Calculations on CoSnBr6 (R-3) with DFT-PBEsol yield a mean atomic volume of 26 Å³ per atom. With PET-OMat-S (machine-learned potential), we obtain for In4Au5Ni (C2/m, No. 12) (remark: without LO-TO splitting) a highest Γ-point phonon frequency of 188 1/cm. With optB88-vdW, we obtain for In2GaAl2As5 (I-4m2) (remark: doubtful: the gap is so narrow that the bands may be inverted) an effective mass of electrons of 0.02 m0. Calculations on C9H6FNO3S (P-1, No. 2) with r²SCAN+D3(BJ) (remark: doubtful) yield a m_h* (harmonic average over directions) of 3.688 m0. Calculations on ZnNiAs (F-43m, No. 216) with optB88-vdW yield a D(E) averaged from about 0.2 eV below to about 0.2 eV above E_F of 0.426 states/eV per atom, an average v_F of 6.821 10⁵ m/s, a Voigt–Reuss–Hill shear modulus of 34.20 GPa, an isotropic Young's modulus in the Voigt–Reuss–Hill (VRH) scheme of 92.81 GPa, a C11 of 148.9 GPa and a C12 of 87.83 GPa. Calculations on Pd4Pt3Fe8Mn (P4mm, No. 99) (at the lattice parameters of MnFe8Co3Pd4) with MACE-MPA-0 (machine-learned potential) yield a C44 of 144.7 GPa, a Poisson's ratio (Hill) of 0.327, a longitudinal wave velocity of the polycrystalline aggregate of 5.329 km/s, a v_t (polycrystal) of 2.703 km/s and a Debye temperature from elastic constants of 385.1 K. Calculations on Y3Sc3AsTe5 (Cm) with PET-MAD-S 1.6 (machine-learned potential) yield a mean atomic volume of 27 Å³ per atom. With SCAN+rVV10, we obtain for YGeTaO6 (P-31m, No. 162) a heat of formation of -3.0 eV per atom.